DFT results

Sc3SiB5 [R32], compare: mixture
functional: PBEsol
PBEsol band gap: 0.00 eV